Simulation summary

- In6GaP7 (space group R3m, #160): DFT-PBE (remark: doubtful: it includes the strain energy of another functional's geometry) heat of formation -0.26 eV per atom
- WSSe, 2D form, +1% uniaxial strain along a shortest lattice vector: DFT-PBEsol conduction-band effective mass 0.31 m_e
- RuNi (space group R-3m): PW91 N(E) within ~0.2 eV of EF 1.424 states/eV per atom, average electron speed at the Fermi level 3.507 10⁵ m/s
- Ti4VCN4 (space group Immm), -1.6% biaxial strain in the (001) plane: DFT-r2SCAN mean atomic volume 9.2 Å³/atom